Computed values

According to HISS, AuBi2As (R3m) has a density of states within about 0.4 eV of the Fermi level of 0.359 states/eV per atom.
At the DFT-r2SCAN level, the (101) surface plane of Co5BSi2 (I4/mcm) (thickness t = 7.7 Å) shows a surface energy of 2.09 J/m².
At the DFT-HSE06 level, the (11-20) surface plane of Ti4AuInC2 (P-6m2) (thickness t = 4.6 Å) shows a work function of 3.66 eV.
According to HISS, a sheet of Pb3CdSSe3 has a calculated widest gap near the Fermi level of 1.972 eV and a calculated gap between filled and empty levels of 1.972 eV.
According to vdW-DF2, Sn on the Mn site (Sn_Mn) in CaMnF5 (C2/c) (1 out of 4) (remark: not the ground state) has a net spin moment of the cell of 13 μB and a largest spin moment on one atom of 4.028 μB.
At the r2SCAN+SOC level, a neutral Sr monovacancy (V_Sr) in SrRhGe2Si (I4mm) (pure-element reservoirs, 45-atom supercell) (remark: doubtful: it includes the strain energy of another functional's geometry) shows a formation energy of 3.95 eV.
At the AM05 level, As on the P site (As_P) (site 2 of 2) in zirconium monophosphide (ZrP) (R3m) (1 out of 14) (remark: doubtful: it includes the strain energy of another functional's geometry) shows a substitution energy of 0.79 eV.
According to DFT-r2SCAN, Hf2TlC (P63/mmc) has a formation energy of -0.75 eV per atom.